Calculated properties

H_ad on the Al-terminated RuAl(100) slab already carrying 14.9 F adatoms per nm², 1.07 nm² cell | rev-vdW-DF2 (remark: the surface itself rearranges) | shortest bond from adsorbate H to surface Ru 1.80 Å
diamond cubic Si [Fd-3m], In on Si's site, net spin 1 μB at charge 0 and 0 μB at charge -1 | HISS (remark: such values missed their lab check) | effective phonon energy (charge 0, along the 0/-1 configuration coordinate) 24 meV | relaxation energy (charge -1, from the geometry of charge 0) 0.17 eV | Huang Rhys factor (charge -1, from the geometry of charge 0) 5.8 | effective phonon energy (charge -1, along the 0/-1 configuration coordinate) 30 meV | emission width at 0 K (electron capture at charge 0) 0.17 eV
adsorbed MoH₂ on Mo(321) | rev-vdW-DF2 | shortest bond from adsorbate Mo to surface Mo 2.37 Å | shortest bond from adsorbate H to surface Mo 1.97 Å | longest Mo-H bond length within the adsorbate 1.98 Å
amorphous SiO2 on β-Ga2O3(010), Ga atom (bonded to 4 O at 1.83 to 1.85 Å; 5.4 Å into the β-Ga2O3 from the interface) in a stack | HSE (remark: one small model of the interface) | intrinsic-atomic-orbital (IAO) charge of Ga (ground state) 1.15 e
oxygen vacancy near the a-ZrO₂/a-SiO₂ interface, 5.6 Å into the amorphous ZrO2 from interface 1, at a site bonded to 3 Zr | HSE (remark: one site in one model) | net spin moment (charge state +1) 1 μB | shortest distance across the vacancy, Zr-Zr (charge state +1) 2.99 Å | largest Hirshfeld spin of one atom, on Zr (charge state +1) 0.37 μB
an isolated pair of neutral I and Os atoms, lowest electronic state found, the interaction energy over the bare nuclei's repulsion | scalar-relativistic r2SCAN (remark: not checked against measurements; lacks spin-orbit coupling, which matters here) | screening function (1.2 Å apart) 0.00279 | screening function (1.3 Å apart) 0.00196 | screening function (1.4 Å apart) 0.00136 | screening function (1.5 Å apart) 0.000928 | screening function (1.6 Å apart) 0.000613 | screening function (1.8 Å apart) 0.000214
the reaction CH* → C* + H* on Al/Sc-terminated Al3Sc(111) precovered with 13.8 Al per nm², 1.16 nm² cell | rev-vdW-DF2 (remark: this method missed its lab check on clean surfaces' barriers) | activation barrier from the adsorbed reactant 1.53 eV | reverse activation barrier from the separately adsorbed products 0.81 eV | energy of the transition state less that on the clean surface, both relative to the gas -0.55 eV
reaction SiN(C(CH3)(NCH3))(CH3)* → Me-amd* + Si* on Si-terminated NiSi2(111), Me-amd: N,N'-dimethylacetamidinate | optB88-vdW//rev-vdW-DF2 (remark: the same calculation in rev-vdW-DF2 missed its lab check) | activation barrier from the adsorbed reactant 0.52 eV